Simulation summary

## CuSr2F6 (Pba2)
r2SCAN results
valence band effective density of states Nv at 300 K: 8.6e+20 per cm³
energy separation to the next valence band of the same spin: 0.00 eV
energy separation between the spin-up and spin-down valence-band maxima: 0.47 eV

## RhCa3C4 (C2/m)
r2SCAN results
absorption cross section per particle volume (C_abs/V) for a small sphere immersed in water, 400 to 700 nm: 13 μm²/μm³
absorption cross section per particle volume (C_abs/V) for a small sphere immersed in water, 700 to 1350 nm: 7.0 μm²/μm³